[r2SCAN+rVV10] monoclinic (P21/c) ZrO2 with Ce on 3.12% of the cation sites, stress-free, one quasi-random Zr31CeO64 cell: shortest edge of the pseudocubic cell = 5.141 Å, middle edge of the pseudocubic cell = 5.244 Å, longest edge of the pseudocubic cell = 5.298 Å
[r2SCAN with semicore states] underdense amorphous InGaZnO4 of density 5.24 g/cm³, O atom (bonded to 1 In, 1 Ga and 1 Zn at 1.85 to 2.12 Å), sample 5, generated by quenching, no defect introduced (remark: such values missed their lab check; a learned potential made the glass): quadrupole coupling C_Q of ¹⁷O = 5.48 MHz